Calculated properties

harmonic transition-state theory on r²SCAN+rVV10//rev-vdW-DF2 run on reaction CH3CH2I* → C2H5* + I* on Ru(0001) precovered with 0.6 p-cymene per nm², 1.59 nm² cell, cymene: p-cymene (remark: the same calculation in rev-vdW-DF2 missed its lab check on clean surfaces' barriers; any barrier to entering the layer is left out) finished: common logarithm of the reaction probability per surface collision from the gas phase at 300 °C, layer blocking not included = 0.0
harmonic transition-state theory on rev-vdW-DF2 run on *MoBr4 → *MoBr3 + *Br on Mo(110) predosed with aluminum to 14.3 atoms nm⁻², supercell area of 1.12 nm² (remark: this method missed its lab check on clean surfaces' barriers; may be too fast, as any rise to the separated fragments isn't counted) finished: log10 of the probability of reaction per surface impingement from the gas at 300 °C = 0.0
harmonic transition-state theory on RPBE//rev-vdW-DF2 run on *CH3CH2I → *CH2CH2I + *H on Rh(111) predosed with chlorine to 6.0 atoms nm⁻², supercell area of 1.01 nm² (remark: any barrier to entering the layer is left out) finished: common logarithm of the reaction probability per surface collision from the gas phase at 300 °C, layer blocking not included = -19.1
harmonic transition-state theory on rev-vdW-DF2 run on the reaction Ir(C2H4)2(Cp)* → Ir(cyclo[CCHCHCHCH])(C2H4)2* + H* on Ir(211) precovered with 7.7 CO per nm², 1.82 nm² cell (remark: this method missed its lab check on clean surfaces' barriers; the barrier may be far too high, as the top wasn't joined to the reactant; any barrier to entering the layer is left out; no saddle, as the path falls straight to the products; may be too fast, as any rise to the separated fragments isn't counted) finished: common logarithm of the reaction probability per surface collision from the gas phase at 300 °C, layer blocking not included = -1.9